indium monobromide (Cmcm) | HSE06 hybrid DFT | electronic part of the relative permittivity (εel) 6.06 [lab value: electronic permittivity = 6.5]
barium zinc diphosphate (P-1) | DFT (PBEsol) | electronic part of the relative permittivity (εel) 3.05